Calculated properties

DFT-PBEsol gives ordered W0.5Mo0.5Ru3 (P-6m2) a DOS near EF (about ±0.2 eV) of 1.000 states/eV per atom, an arithmetic mean of the Voigt and Reuss shear moduli of 185.1 GPa, a Young's modulus (Voigt–Reuss–Hill average) of 468.8 GPa, an elastic stiffness constant C11 of 565.1 GPa, an elastic stiffness constant C12 of 223.9 GPa and an elastic stiffness constant C13 of 198.5 GPa.
MS2 gives Hf4CuGa intermetallic (I422) a DOS near EF (about ±0.2 eV) of 0.994 states/eV per atom.
rev-vdW-DF2 gives Pt3Cd intermetallic (Cmmm) a DOS near EF (about ±0.2 eV) of 0.794 states/eV per atom and a mean magnitude of the group velocity on the Fermi surface of 4.724 10⁵ m/s.
vdW-DF-C09 gives LaAl2Sb (P4/mmm) a DOS near EF (about ±0.2 eV) of 0.488 states/eV per atom.
DFT (LDA) predicts that Zn2Si (Fm-3m) has a DOS near EF (about ±0.2 eV) of 0.218 states/eV per atom and a mean magnitude of the group velocity on the Fermi surface of 10.22 10⁵ m/s.
DFT-HSE06 gives FeB-type TiSi ((001) biaxial strain, ε = -0.5%) a DOS near EF (about ±0.2 eV) of 0.173 states/eV per atom.
WC predicts that Bi2SbS (R-3m) has a DOS near EF (about ±0.2 eV) of 0.504 states/eV per atom and a mean magnitude of the group velocity on the Fermi surface of 9.813 10⁵ m/s.
r2SCAN-L gives Ta3ZrVN5 (P3m1) a DOS near EF (about ±0.2 eV) of 0.245 states/eV per atom.
DFT-PBEsol predicts that La2SbAs (R-3m) has a DOS near EF (about ±0.2 eV) of 0.158 states/eV per atom, a mean magnitude of the group velocity on the Fermi surface of 4.646 10⁵ m/s, an arithmetic mean of the Voigt and Reuss shear moduli of 35.58 GPa, a Young's modulus (Voigt–Reuss–Hill average) of 89.99 GPa, an elastic stiffness constant C11 of 107.3 GPa and an elastic stiffness constant C12 of 33.79 GPa.
DFT-r2SCAN gives TaCoRh intermetallic (C2/m) ((001) biaxial strain, ε = -1.5%) a DOS near EF (about ±0.2 eV) of 0.684 states/eV per atom, a strain energy Es of 8.964 meV per atom and a mean in-plane stress (negative in compression) of -7.154 GPa.
DFT-HSE06 predicts that FePdPt2 intermetallic (P4/mmm) has a DOS near EF (about ±0.2 eV) of 0.421 states/eV per atom, an arithmetic mean of the Voigt and Reuss shear moduli of 92.57 GPa, a Young's modulus (Voigt–Reuss–Hill average) of 244.4 GPa, an elastic stiffness constant C11 of 315.5 GPa, an elastic stiffness constant C12 of 182.3 GPa and an elastic stiffness constant C13 of 183.7 GPa.
DFT (LDA) predicts that NiCu2Sn4 intermetallic (C2/m) (uniaxial [001] strain of +1%) has a DOS near EF (about ±0.2 eV) of 0.344 states/eV per atom, a strain energy Es of 0.693 meV per atom and a uniaxial normal stress (compression negative) of 1.067 GPa.
MS0 gives Y2IrAuC (P4/mmm) a DOS near EF (about ±0.2 eV) of 0.284 states/eV per atom.
DFT-r2SCAN gives Y2NiGe (yttrium nickel germanide) (Amm2) a DOS near EF (about ±0.2 eV) of 0.631 states/eV per atom and a mean magnitude of the group velocity on the Fermi surface of 2.860 10⁵ m/s.
DFT-r2SCAN predicts that BaGa2Ge2 (barium gallium germanide) (I4/mmm) has a DOS near EF (about ±0.2 eV) of 0.326 states/eV per atom, a Drude plasma energy ħω_p averaged over directions of 5.211 eV, an intraband plasma energy for polarisation parallel to the basal plane of 5.522 eV, a ħω_p,c of 4.525 eV, a ρ × λ (directional average) of 17.09 10⁻¹⁶ Ω m² and an in-plane ρ0 × λ (⊥ c) of 15.99 10⁻¹⁶ Ω m².
r2SCAN+SOC predicts that ZnAgAu2Sc2Mg2 (P-4m2) has a DOS near EF (about ±0.2 eV) of 0.509 states/eV per atom.